{"formula": "amorphous Si40O40N18C10H14 cell representing SiOCN with 11 at.% H", "case": "reaction Si-N + H2S → Si-SH + H-N of one molecule with one Si-N bond, once reacted, for a typical 1.81 Å bond whose attacked Si has 2 O and 2 N neighbours and whose leaving N has 3 Si neighbours at 106° and 127° to the bond", "xc": "r²SCAN+rVV10", "remark": "the glass is a bond-switching model", "Bader charge of the attacked Si [e]": 3.06, "Bader charge of the leaving N [e]": -2.04, "Bader charge of the molecule's S [e]": -0.61, "Bader charge of the transferred H [e]": 0.46}
{"formula": "AlN(0001), with three F for every four top Al atoms", "case": "etch step *AlF2 + *N + HF(g) + HF(g) → *AlF2-F + *N-H + HF(g), where F is shared with Al (HF splitting its H-F bond over AlF2 and N, with a second HF as the proton's relay), 1.00 nm² cell", "xc": "RPBE//r²SCAN+rVV10", "remark": "not checked against measurements; other bonds change too; the polar slab has an unscreened field", "reaction energy (from the separated reactants to the separated products) [eV]": -0.64}
{"formula": "Ni(CH3CH(CH2)CH3)(tmeda)Cl adsorbed on Al-terminated NiAl(100)", "case": "tmeda: tetramethylethylenediamine", "xc": "optB88-vdW//rev-vdW-DF2", "remark": "the same calculation in rev-vdW-DF2 missed its lab check; some starts fell apart, so it may be short-lived", "formation energy (against Ni(s), CH4(g), NH3(g), HCl(g) and H2(g)) [eV]": 5.96}
{"formula": "Si dangling bond (backed by one Ge, one O and one Si) near the interface of HfO2/SiO2 on Si0.5Ge0.5(001) strained to Si", "case": "0.4 Å into the Si0.5Ge0.5 from interface 4, the lower (001) face of Si0.5Ge0.5 against SiO2, total charge 0, reaction: among the atoms of Si• + HF, a step that breaks Hf-F and forms Si-F", "xc": "HISS", "remark": "one path at one site in one model; the products have a lower arrangement; not checked against measurements", "energy of the final state relative to the neutral dangling bond alone and HF in the gas [eV]": -1.19}